Computed values

Q: What does DFT-HSE06 give for Va_{Pd}⁰ (site 1 of 4) in Pt₂Pd₈Sn in P-1 (33-atom simulation cell)?
A: The average DOS within approximately ±0.4 eV of the Fermi level is 0.761 states/eV per atom.

Task: estimate the DFT-HSE06 result for ordered PtTe₀.₅Se₀.₅ in P-6m2.
Answer: average DOS within approximately ±0.4 eV of the Fermi level 0.445 states/eV per atom

Q: What does SG4 give for Pt_{Au} in Ti₃Ni₂Au₃ in P-62m (1/9 substitution)?
A: The average DOS within approximately ±0.4 eV of the Fermi level is 0.904 states/eV per atom.

Task: estimate the DFT (LDA) result for Ga_{Au} in AuAl in Pnma (dopant: Ga, 25%) (remark: doubtful: the cells may differ in a second way, such as a distortion that only some of them made, so their differences needn't come from the stated change).
Answer: average DOS within approximately ±0.4 eV of the Fermi level 0.271 states/eV per atom

Task: estimate the HSE12s result for Au substituting for Pd in MgRh2PdB in P2/m (1 in 6).
Answer: average DOS within approximately ±0.4 eV of the Fermi level 0.582 states/eV per atom

Task: estimate the DFT (LDA) result for Zn_{Ni} (next to 4 Al and 8 Ni) in Ni₅Al₃ in Cmmm (1/20 substitution).
Answer: average DOS within approximately ±0.4 eV of the Fermi level 0.480 states/eV per atom

Task: estimate the r2SCAN+SOC result for Li_{Cu} in SrNiCuGa in R3m (1/8 substitution).
Answer: average DOS within approximately ±0.4 eV of the Fermi level 0.537 states/eV per atom

Task: estimate the v2-sregTM result for MnPdCu₄ in F-43m.
Answer: average DOS within approximately ±0.4 eV of the Fermi level 0.469 states/eV per atom, spin polarisation of the electronic states near the Fermi level -18.88 % and maximum atom-resolved spin moment 3.974 μ_B

Task: estimate the DFT-r2SCAN result for a neutral O interstitial in Ta10Ga6C in P-31m (34-atom cell).
Answer: average DOS within approximately ±0.4 eV of the Fermi level 0.317 states/eV per atom

Task: estimate the r2SCAN+SOC result for Zr₆MnSn₂ in P-62m.
Answer: average DOS within approximately ±0.4 eV of the Fermi level 0.960 states/eV per atom

Task: estimate the DFT-HSE06 result for C15 LaPt2 in Fd-3m.
Answer: average DOS within approximately ±0.4 eV of the Fermi level 0.361 states/eV per atom

Task: estimate the DFT-PBEsol result for Ga substituting for B in YRh4B4 in P42/nmc (1 in 16).
Answer: average DOS within approximately ±0.4 eV of the Fermi level 0.405 states/eV per atom

Task: estimate the r2SCAN-L result for Y₃Ni₂AuIn₃ in P31m.
Answer: average DOS within approximately ±0.4 eV of the Fermi level 0.601 states/eV per atom

Task: estimate the HSE12 result for Li_{Rh} in L12 TaRh₃ (1/24 substitution).
Answer: average DOS within approximately ±0.4 eV of the Fermi level 0.334 states/eV per atom

Q: What does r2SCAN+SOC give for W substituting for Ca in CaCd2 in P63/mmc (1 in 12)?
A: The average DOS within approximately ±0.4 eV of the Fermi level is 0.498 states/eV per atom.

Q: What does DFT-HSE06 give for NbMo₅PtAg in Pmm2?
A: The average DOS within approximately ±0.4 eV of the Fermi level is 0.762 states/eV per atom.

Task: estimate the HISS result for Cd_{Pd} in Pd₃In in Pm-3m (1/24 substitution).
Answer: average DOS within approximately ±0.4 eV of the Fermi level 0.301 states/eV per atom

Task: estimate the DFT-r2SCAN result for Va_{As}⁰ in Ga₄AsBi₃ in P-43m (32-atom simulation cell).
Answer: average DOS within approximately ±0.4 eV of the Fermi level 0.373 states/eV per atom

Q: What does DFT-HSE06 give for Ta_{As} in silver arsenate in P-43n (1/4 substitution)?
A: The average DOS within approximately ±0.4 eV of the Fermi level is 0.001 states/eV per atom.

Q: What does DFT-PBEsol give for Sr₃NbTi₂O₉ in Cmmm?
A: The average DOS within approximately ±0.4 eV of the Fermi level is 0.181 states/eV per atom.

Q: What does DFT (LDA) give for Ru_{Ir} in TiIrAl₅ in P4/mmm (1/4 substitution)?
A: The average DOS within approximately ±0.4 eV of the Fermi level is 0.434 states/eV per atom.

Q: What does TM give for Mo_{V} in VPd₆In in P4/mmm (1/4 substitution)?
A: The average DOS within approximately ±0.4 eV of the Fermi level is 0.618 states/eV per atom, the spin polarisation of the electronic states near the Fermi level is 31.03 %, the total magnetization of the cell is 3.62 μ_B and the maximum atom-resolved spin moment is 1.293 μ_B.

Q: What does vdW-DF2 give for Sn_{Ga} in Sr₂Ni₉Ga in Cmmm (1/4 substitution)?
A: The average DOS within approximately ±0.4 eV of the Fermi level is 1.252 states/eV per atom, the spin polarisation of the electronic states near the Fermi level is -13.26 %, the total magnetization of the cell is 4.609 μ_B and the maximum atom-resolved spin moment is 0.262 μ_B.

Task: estimate the DFT-PBEsol result for a neutral Ru-on-Sc antisite (next to 4 Ir and 4 Ru) in Sc3Ru2Ir in P4/mmm (24-atom cell).
Answer: average DOS within approximately ±0.4 eV of the Fermi level 0.633 states/eV per atom